Simulation summary

With r²SCAN, we obtain for α-Ga₂O₃ (R-3c) with Nb at 3.12% of the Ga positions and a dopant density of 1.3 × 10²¹ /cm³ (non-SOC calculation, ordered array of neutral impurities, host at its undoped r2SCAN lattice constants) (remark: not checked against measurements; dopant states pin the Fermi level, so the carrier count is an estimate) a mean energy of the lowest Nb d majority-channel level in the conduction band above the VB edge of 4.00 eV, an onset of the lowest majority-spin Nb d-derived states in the conduction band above the VBM of 3.99 eV, an upper band edge of the lowest majority-channel Nb d state in the conduction band relative to the VBM of 4.01 eV, an occupied fraction of the lowest Nb d-derived majority-spin level inside the conduction band of 96 % and a niobium share of the lowest majority-spin Nb d band in the conduction band of 79 %.